compound, case, method, remark, result
non-crystalline HfO2 with 6.7 surface OH groups per square nanometer, "reaction O-H* + HfCl4 → O-HfCl3* + HCl at a full inhibitor layer of butyl(dimethylamino)dimethylsilane (bound by SiMe2(nBu)(NMe2) + H* → SiC6H15* + C2H7N; 2.5 per nm²), less one molecule per cell,, supercell area 1.19 nm², p_gas = 10 Pa", transition-state theory on optB88-vdW//r2SCAN+rVV10, not checked against measurements; one patch of a glass that a learned potential made; with estimated vibrations, Arrhenius activation energy of the reaction from the adsorbed state (250 °C) 0.98 eV; log10 of the rate constant of the reaction from the adsorbed state in s⁻¹ (250 °C) 3.6; log10 of the reverse rate constant in s⁻¹ (250 °C) 10.8; log10 of the reaction probability per collision (250 °C) 0.0
"AlN(0001), with NH2 on three in four of the top Al atoms and NH3 on the rest, carrying the product of N-H* + Mo(NMe2)4 → N-Mo(NMe2)3* + HNMe2", "reaction Mo(NMe2)3* + H2 → MoH(NMe2)2* + HNMe2, 1.00 nm² cell, gas at 10 Pa", transition-state theory on r2SCAN+rVV10, not checked against measurements; the polar slab has an unscreened field; the precursor's own reaction is doubtful; the reference surface relaxed to a lower form, Arrhenius activation energy of the reaction from the adsorbed state (250 °C) 1.23 eV; log10 of the prefactor of the reaction from the adsorbed state in s⁻¹ (250 °C) 9.9; log10 of the rate constant of the reaction from the adsorbed state in s⁻¹ (250 °C) -1.9; log10 of the reverse rate constant in s⁻¹ (250 °C) 8.6; log10 of the reaction probability per collision (250 °C) -14.4
bare Cu(111), "reaction SiH2(NEt2)2 → C8H21N2Si* + H* (by C-H scission; SiH2(NEt2)2 = bis(diethylamino)silane) at a full inhibitor layer of aniline (bound by aniline → C6H6N* + ½ H2; 5.4 per nm²), less one molecule per cell,, 1.48 nm² cell, gas at 10 Pa", transition-state theory on optB88-vdW//r2SCAN+rVV10, not checked against measurements; with estimated vibrations, Arrhenius activation energy of the reaction from the adsorbed state (250 °C) 2.22 eV; log10 of the rate constant of the reaction from the adsorbed state in s⁻¹ (250 °C) -9.1; log10 of the reverse rate constant in s⁻¹ (250 °C) 9.3; log10 of the reaction probability per collision (250 °C) -21.5
"disordered RuO2/Ru(0001) with 3.8 OH nm⁻², a stand-in for ruthenium's native oxide", "reaction AlMe2(OiPr) → AlMe(OiPr)* + Me* (AlMe2(OiPr) = isopropoxodimethylaluminium), supercell area 1.57 nm², p_gas = 10 Pa", transition-state theory on optB88-vdW//r2SCAN+rVV10, "r2SCAN+rVV10 missed its lab check on sticking probabilities; a higher saddle may lie on the way; a lower, reacted state exists; a structure isn't fully relaxed; its electronic state is in doubt; one patch of a glass that a learned potential made; the adsorbed molecule has a nearly broken bond; the reference surface relaxed to a lower form", "Arrhenius activation energy of the reaction from the adsorbed state (250 °C) 0.09 eV; log10 of the rate constant of the reaction from the adsorbed state in s⁻¹ (250 °C) 12.1; log10 of the forward rate per site in s⁻¹, ignoring the reverse reaction (250 °C) 4.3"
"amorphous MoO3 with 4.1 OH per nm² (a model of molybdenum's native oxide), carrying the product of Mo(MeCp)(CO)2(NO) → Mo(MeCp)(CO)(NO)* + CO", "reaction Mo(MeCp)(CO)(NO)* + H2 → MoH(MeCp)(CO)(NO)* + H* (with that H on an atom that held the fragment, with further changes of bonds), 1.46 nm² cell, gas at 10 Pa", transition-state theory on HSE06-D3(BJ)//r2SCAN+rVV10, not checked against measurements; a spin crossing wasn't calculated; its electronic state is in doubt; one patch of a glass that a learned potential made; the precursor's own reaction is doubtful, "Arrhenius activation energy of the reaction from the adsorbed state (250 °C) 1.01 eV; log10 of the rate constant of the reaction from the adsorbed state in s⁻¹ (250 °C) 1.2; log10 of the forward rate per site in s⁻¹, ignoring the reverse reaction (250 °C) -6.5"
a-Al2O3 (F coverage: 7.2 nm⁻²), "reaction HfCl4 → HfCl3* + Cl*, supercell area 1.11 nm², p_gas = 10 Pa", transition-state theory on optB88-vdW//r2SCAN+rVV10, r2SCAN+rVV10 missed its lab check on sticking probabilities; an unconfirmed saddle; includes a rearrangement of the surface; one patch of a glass that a learned potential made; the slab has a lower form; with estimated vibrations, Arrhenius activation energy of the reaction from the adsorbed state (250 °C) 0.20 eV; log10 of the rate constant of the reaction from the adsorbed state in s⁻¹ (250 °C) 11.5
"(OH + H)/Si(100)-(2×1) (1 OH and 1 H per dimer, all OH on the same side of the row)", "reaction O-H* + MoCl5 → O-MoCl4* + HCl at a full inhibitor layer of (dimethylamino)trimethylsilane (bound by SiMe3(NMe2) + H* → SiC3H9* + C2H7N; 3.4 per nm²), less one molecule per cell,, supercell area 1.18 nm², p_gas = 10 Pa", transition-state theory on r2SCAN+rVV10, not checked against measurements; an electron may have moved between the precursor and the surface; its electronic state is in doubt; with estimated vibrations, Arrhenius activation energy of the reaction from the adsorbed state (400 °C) 1.31 eV; log10 of the prefactor of the reaction from the adsorbed state in s⁻¹ (400 °C) 11.1; log10 of the rate constant of the reaction from the adsorbed state in s⁻¹ (400 °C) 1.3
pristine W(110), "reaction Mo(CO)6 → Mo(CO)6* (between the inhibitors) at a full inhibitor layer of (dimethylamino)dimethyl(octyl)silane (bound by SiMe2(nOct)(NMe2) → SiC11H26N* + CH3*; 1.3 per nm²), supercell area 1.48 nm², p_gas = 10 Pa", transition-state theory on optB88-vdW//r2SCAN+rVV10, "not checked against measurements; from a constrained structure, not a true saddle; the inhibitors move aside, over an unknown barrier; the top may be a constrained point on the way into the layer; with estimated vibrations", Arrhenius activation energy of the reaction from the adsorbed state (250 °C) 0.73 eV; log10 of the rate constant of the reaction from the adsorbed state in s⁻¹ (250 °C) 5.0; log10 of the reverse rate constant in s⁻¹ (250 °C) -14.6; log10 of the reaction probability per collision (250 °C) -4.4
clean TiN(100) surface, "reaction [CH3S]* + Mo(CO)6 → [CH3S]Mo(CO)5* + CO at a full inhibitor layer of methanethiol (bound by MeSH → CH3S* + ½ H2; 6.2 per nm²), less one molecule per cell,, supercell area 1.78 nm², p_gas = 10 Pa", transition-state theory on r2SCAN+rVV10, not checked against measurements; with estimated vibrations, Arrhenius activation energy of the reaction from the adsorbed state (250 °C) 1.39 eV; log10 of the prefactor of the reaction from the adsorbed state in s⁻¹ (250 °C) 10.6; log10 of the rate constant of the reaction from the adsorbed state in s⁻¹ (250 °C) -2.7; log10 of the reverse rate constant in s⁻¹ (250 °C) 8.5; log10 of the reaction probability per collision (250 °C) -16.6
pristine Pt(111), "reaction HfCl4 → HfCl3* + Cl* at a full inhibitor layer of butylphosphonic acid (bound by BuPO3H2 → PC4H10O3* + ½ H2; 4.8 per nm²), less one molecule per cell,, supercell area 1.67 nm², p_gas = 10 Pa", transition-state theory on optB88-vdW//r2SCAN+rVV10, not checked against measurements; an unconfirmed saddle; the reference layer relaxed to a lower form; with estimated vibrations, "Arrhenius activation energy of the reaction from the adsorbed state (250 °C) 1.04 eV; log10 of the rate constant of the reaction from the adsorbed state in s⁻¹ (250 °C) 3.1; log10 of the reverse rate constant in s⁻¹ (250 °C) 5.8; log10 of the forward rate per site in s⁻¹, ignoring the reverse reaction (250 °C) 3.0"
"native oxide of Co metal (wurtzite CoO(0001) model, 5.7 bridging OH groups per nm²)", "reaction Mo(PhEt)2 → Mo(PhEt)* + PhEt (Mo(PhEt)2 = bis(ethylbenzene)molybdenum), supercell area 1.40 nm², p_gas = 10 Pa", transition-state theory on r2SCAN+rVV10, this method missed its lab check on sticking probabilities; a lower path may exist, Arrhenius activation energy of the reaction from the adsorbed state (250 °C) 0.95 eV; log10 of the prefactor of the reaction from the adsorbed state in s⁻¹ (250 °C) 13.2; log10 of the rate constant of the reaction from the adsorbed state in s⁻¹ (250 °C) 4.1; log10 of the reverse rate constant in s⁻¹ (250 °C) 1.7; log10 of the reaction probability per collision (250 °C) -4.5
amorphous SiO2 with 4.1 OH per nm², "reaction O-H* + Cu(hfac)2 → O-Cu(hfac)* + Hhfac (Cu(hfac)2 = bis(hexafluoroacetylacetonato)copper), 2.90 nm² cell, gas at 10 Pa", transition-state theory on HSE06-D3(BJ)//r2SCAN+rVV10, r2SCAN+rVV10 missed its lab check on sticking probabilities; one patch of a glass that a learned potential made; the slab has a lower form, Arrhenius activation energy of the reaction from the adsorbed state (250 °C) 0.79 eV; log10 of the rate constant of the reaction from the adsorbed state in s⁻¹ (250 °C) 4.3; log10 of the reaction probability per collision (250 °C) -3.3
"amorphous WO3, OH coverage 4.1 nm⁻² (native WOx model)", "reaction C6H11O* + H2O → C6H12O + OH* at a full inhibitor layer of 3-hexyne (bound by hexyne + H* → C6H11*; 2.7 per nm²), supercell area 1.46 nm², p_gas = 10 Pa", transition-state theory on optB88-vdW//r2SCAN+rVV10, r2SCAN+rVV10 missed its lab check on layers' densities and losses; one patch of a glass that a learned potential made, Arrhenius activation energy of the reaction from the adsorbed state (250 °C) 1.47 eV; log10 of the rate constant of the reaction from the adsorbed state in s⁻¹ (250 °C) -3.1; log10 of the reverse rate constant in s⁻¹ (250 °C) 2.4; log10 of the reaction probability per collision (250 °C) -15.1
bare Mo(110), "reaction [C6H6N]* + Si(OH)(OtBu)3 → OH* + [C6H6N]Si(OtBu)3* (Si(OH)(OtBu)3 = tris(tert-butoxy)(hydroxy)silane) at a full inhibitor layer of aniline (bound by aniline → C6H6N* + ½ H2; 2.6 per nm²), 1.54 nm² cell, gas at 10 Pa", transition-state theory on r2SCAN+rVV10, not checked against measurements; with estimated vibrations, "Arrhenius activation energy of the reaction from the adsorbed state (250 °C) 2.41 eV; log10 of the prefactor of the reaction from the adsorbed state in s⁻¹ (250 °C) 12.2; log10 of the rate constant of the reaction from the adsorbed state in s⁻¹ (250 °C) -11.0; log10 of the reverse rate constant in s⁻¹ (250 °C) -0.3; log10 of the forward rate per site in s⁻¹, ignoring the reverse reaction (250 °C) -18.0"
pristine Ru(0001), "reaction Hf(NMe2)4 → C8H23HfN4* + H* (by C-H scission; Hf(NMe2)4 = tetrakis(dimethylamido)hafnium) at a full inhibitor layer of butylsilane (bound by SiH3(nBu) → SiC4H10* + H2; 6.3 per nm²), less one molecule per cell,, supercell area 1.57 nm², p_gas = 10 Pa", transition-state theory on r2SCAN+rVV10, "not checked against measurements; a surface atom is drawn up, over an unknown barrier; from a constrained structure, not a true saddle; the reference layer relaxed to a lower form; with estimated vibrations", Arrhenius activation energy of the reaction from the adsorbed state (250 °C) 5.43 eV; log10 of the prefactor of the reaction from the adsorbed state in s⁻¹ (250 °C) 8.6; log10 of the rate constant of the reaction from the adsorbed state in s⁻¹ (250 °C) -43.7; log10 of the reaction probability per collision (250 °C) -57.8
"Co(0001), with a full layer of H in fcc hollows", "reaction MoCl5 → MoCl4* + Cl*, 0.84 nm² cell, gas at 10 Pa", transition-state theory on rev-vdW-DF2//r2SCAN+rVV10, this method missed its lab check on sticking probabilities; a structure isn't fully relaxed; another reaction may be faster; the adsorbed molecule has a nearly broken bond; the saddle may be that of another motion, "Arrhenius activation energy of the reaction from the adsorbed state (250 °C) 0.60 eV; log10 of the rate constant of the reaction from the adsorbed state in s⁻¹ (250 °C) 7.6; log10 of the forward rate per site in s⁻¹, ignoring the reverse reaction (250 °C) -2.6"
amorphous Si3N4 surface with 4.3 NH2 nm⁻² and 4.3 NH nm⁻², "reaction N-H* + Al(iBu)3 → N-Al(iBu)2* + isobutane (Al(iBu)3 = triisobutylaluminium), supercell area 2.33 nm², p_gas = 10 Pa", transition-state theory on rev-vdW-DF2//r2SCAN+rVV10, this method missed its lab check on sticking probabilities; a lower path may exist; its edge-sharing tetrahedra may be unusually reactive; one patch of a glass that a learned potential made; the slab has a lower form, Arrhenius activation energy of the reaction from the adsorbed state (250 °C) 1.08 eV; log10 of the rate constant of the reaction from the adsorbed state in s⁻¹ (250 °C) 0.3; log10 of the reverse rate constant in s⁻¹ (250 °C) -8.1; log10 of the reaction probability per collision (250 °C) -3.5
hydroxylated hexagonal La2O3(0001) (10.0 OH/nm²), "reaction MoO2Cl2 → MoO2Cl* + Cl*, supercell area 1.20 nm², p_gas = 10 Pa", transition-state theory on r2SCAN+rVV10, "this method missed its lab check on sticking probabilities; a higher saddle may lie on the way; an unconfirmed saddle; includes a surface proton's move; other bonds change too; the slab has a lower form; the surface has many forms, and lower ones may exist; with estimated vibrations", "Arrhenius activation energy of the reaction from the adsorbed state (250 °C) 0.17 eV; log10 of the prefactor of the reaction from the adsorbed state in s⁻¹ (250 °C) 13.5; log10 of the rate constant of the reaction from the adsorbed state in s⁻¹ (250 °C) 11.8; log10 of the forward rate per site in s⁻¹, ignoring the reverse reaction (250 °C) 4.2"
H-terminated 4H-SiC(0001) (one H per surface Si atom), "reaction Si-H* + MoCl5 → Si-Cl* + MoHCl4, supercell area 0.98 nm², p_gas = 10 Pa", transition-state theory on optB88-vdW//r2SCAN+rVV10, r2SCAN+rVV10 missed its lab check on sticking probabilities; on the hexagonally stacked one of this polytype's two terraces, Arrhenius activation energy of the reaction from the adsorbed state (250 °C) 1.37 eV; log10 of the rate constant of the reaction from the adsorbed state in s⁻¹ (250 °C) -1.3; log10 of the reverse rate constant in s⁻¹ (250 °C) -3.7; log10 of the reaction probability per collision (250 °C) -14.3
"Si0.5Ge0.5(100) with Si–Ge dimers each carrying OH on the Si and H on the Ge, the OH alternating sides along the row", "reaction O-H* + MoCl5 → O-MoCl4* + HCl, supercell area 1.22 nm², p_gas = 10 Pa", transition-state theory on optB88-vdW//r2SCAN+rVV10, r2SCAN+rVV10 missed its lab check on sticking probabilities; one random arrangement of the alloy, Arrhenius activation energy of the reaction from the adsorbed state (250 °C) 0.57 eV; log10 of the rate constant of the reaction from the adsorbed state in s⁻¹ (250 °C) 6.8; log10 of the reverse rate constant in s⁻¹ (250 °C) 9.8; log10 of the reaction probability per collision (250 °C) 0.0
"bare cubic TaN(100), distorted", "reaction Ru(EtCp)2 → Ru(EtCp)* + EtCp* (Ru(EtCp)2 = bis(ethylcyclopentadienyl)ruthenium), 1.54 nm² cell, gas at 10 Pa", transition-state theory on rev-vdW-DF2//r2SCAN+rVV10, this method missed its lab check on sticking probabilities; a higher saddle may lie on the way; a structure isn't fully relaxed; its electronic state is in doubt; the ideal slab's distortion is peculiar to this cell; the saddle may be that of another motion, Arrhenius activation energy of the reaction from the adsorbed state (250 °C) 0.90 eV; log10 of the rate constant of the reaction from the adsorbed state in s⁻¹ (250 °C) 3.6; log10 of the reverse rate constant in s⁻¹ (250 °C) -6.8; log10 of the reaction probability per collision (250 °C) -6.0